DFT results

compound & case & method & remark & result \\
\hline
reaction of the HF$_{2}$⁻ anion with SiF$_{3}$–OSi(OH)$_{2}$F (model compound for SiO$_{2}$) that cleaves the Si–O linkage in water & explicit solvation by 3 further H2O, 1 mol dm⁻³ etchant, by an associative mechanism & ωB97M-V/SMD//B3LYP-D4 & this method missed its lab check & contribution of the gas-phase electronic energy to Δ‡G at T = 25 °C 108.4 kJ/mol; continuum solvation contribution to the Gibbs energy of activation at 25 °C -89.9 kJ/mol; zero-point energy contribution to the Gibbs free energy of activation at 25 °C -1.5 kJ/mol; thermal correction to ΔH‡ at 25 °C (ZPE not included) -2.3 kJ/mol; entropic component of the activation free energy (−TΔS, 25 °C) 5.7 kJ/mol \\
non-crystalline InGaZnO$_{4}$ formed by cooling at 270 kelvin per picosecond & Ga atom (bonded to 5 O; 3.64 Å from the defect) at an O vacancy holding two H (charge +2; as one H on metal and a hydroxyl; the missing O was bonded to 2 Ga and 1 Zn; nearest metals Ga at 1.8 Å, Zn at 1.9 Å, Ga at 2.4 Å, In at 2.8 Å and Zn at 3.6 Å) & r2SCAN meta-GGA & such values missed their lab check; a learned potential made the glass; includes a lasting rearrangement of the glass; the sign means little, as η is near 1 & NQCC C_Q for Ga-71 -20.3 MHz; asymmetry η$_{Q}$ of the quadrupole coupling tensor 1 \\
Ge(100)-(2×1), with one OH and one H on each dimer, and every OH on the same side of the row & band of the Ge-O stretch of OH bonded to Ge (one mode per cell) at the reacting site after the step O-H* + Hf(NEtMe)4 → O-Hf(NEtMe)3* + HNEtMe, 1.3 nm² cell & DFT (PBEsol) & the product may have lower forms & vibrational frequency in the harmonic approximation 656 cm⁻¹ \\
Si–C bond-breaking reaction of Si(OH)$_{3}$-C(SiH$_{3}$)$_{3}$ (a cluster modeling SiC or SiCO) with F⁻ in water & explicit solvation by 3 further H2O, 1 mol dm⁻³ etchant, by an associative mechanism & ωB97M-V/SMD//B3LYP-D4 & this method missed its lab check & Gibbs free energy of activation ΔG‡ at 25 °C for the greatest climb from the reactants or any previously reached minimum 77.0 kJ/mol; log10 of the pseudo-first-order Eyring rate constant per bond in s⁻¹ at 25 °C and 1 mol/L etchant -0.7; log_10 of the second-order transition-state theory rate constant per bond in M⁻¹ s⁻¹ (25 °C, dilute limit) -0.7 \\